Calculated properties

At the PET-OMAD-S (machine-learned potential) level, orthorhombic ordered PbS0.5Se0.5 (No. 74) shows a Hill shear modulus of 23.87 GPa, a VRH Young's modulus of 61.84 GPa, a largest normal-mode wavenumber at the simulation cell's Brillouin-zone center of 191.6 cm-1, a ΔE relative to the P4/mmm configuration of -4.109 meV/atom, a polycrystalline Poisson's ratio ν (Hill average) of 0.295 and an aggregate compressional wave velocity VP of 3.195 km/s.

At the r2SCAN meta-GGA level, orthorhombic lead zirconate titanate 50/50 (No. 25) (remark: doubtful) shows an electron band mass of 1.10 m_0.

At the HSE06@PBE level, defect chalcopyrite cadmium gallium telluride shows a calculated band gap Eg of 1.7 eV.

According to r2SCAN meta-GGA, tetragonal InNi2La2 (No. 127) has a density of states within about 0.2 eV of the Fermi energy of 0.662 states/eV per atom.

According to PBE+rVV10L, monoclinic Ge3Si2C (No. 8) (shear strain of +4.5% between the [001] and [010] directions) has a calculated band gap Eg of 0.0 eV.

According to GW (G₀W₀@PBE), HfSiO4 (F-43m) (-2.25% biaxial strain in the (001) plane, other dimensions held) has a calculated band gap Eg of 7.0 eV. Experiment gives unstrained HfSiO4 (amorphous) a band gap of 6.0 eV.

According to DFT (PBEsol), NbRuCoAl (P4mm) (-2.4% biaxial strain in the (001) plane) has a mean atomic volume of 13 Å³ per atom.

At the PBE0@PBE level, Cs3RbF4 (Cmmm) (+0.75% uniaxial strain along [100]) shows a calculated band gap Eg of 8.0 eV.

At the MACE-MPA-0 (machine-learned potential) level, rhombohedral CoHfGe2Si2 (No. 160) shows a formation enthalpy of -0.3 eV/atom.

According to DFT (PBE), delta′-niobium(III) nitride (No. 194) (P63/mmc before relaxation) has a density ρ of 8.282 g/cm³, an average nearest-neighbour interatomic distance of 2.214 Å, a length of lattice vector a of 2.983 Å, a lattice parameter c of 5.565 Å and a shortest distance between niobium and a neighbouring atom of 2.214 Å. Measurements on it find a = 2.968, c = 5.549 Å (δ', anti-NiAs type, 298 K). Measurements on NbN (hexagonal) find a density of 8.43 g/cm³.

At the GLLB-SC level, MgZn2Se3 (Imm2) (+1.5% uniaxial strain along [001]) shows an electron band mass of 0.16 m_0.

At the PET-OMat-S (machine-learned potential) level, rhombohedral ordered SnSe0.5Te0.5 (No. 166) (at 1.5 gigapascals) shows a mean atomic volume of 29 Å³ per atom.

At the DFT (PBEsol) level, LiFe6SnGe3 (R3m) (-0.8% biaxial strain in the (0001) plane) shows a mean atomic volume of 13 Å³ per atom.

At the DFT-LDA level, trigonal Sn4Ge7Si (No. 156) (-0.8% biaxial strain parallel to (0001)) shows a length of lattice vector a of 4.100 Å, a lattice parameter c of 20.76 Å, a density ρ of 5.557 g/cm³, an average nearest-neighbour interatomic distance of 2.511 Å, a shortest Sn–neighbor distance in the first coordination shell of 2.557 Å and a maximum distance from Sn to its first-shell neighbors of 2.700 Å.

At the PET-MAD-S 1.6 (machine-learned potential) level, LiPt4Au2Cd (Pmmm) shows a K0 of 150 GPa.

At the r2SCAN meta-GGA level, orthorhombic Nb2HfPb3O9 (No. 65) (+0.5% biaxial strain parallel to (001)) shows a mean atomic volume of 14 Å³ per atom.